DFT results

Task: estimate the DFT-r2SCAN result for BiO$_{7}$P$_{2}$Rb in Cm, #8.
Answer: theoretical E$_{g}$ 4.90 eV

Task: estimate the DFT-HSE06 result for Rh4Sn3Sb6Se3 in R3.
Answer: theoretical E$_{g}$ 0.42 eV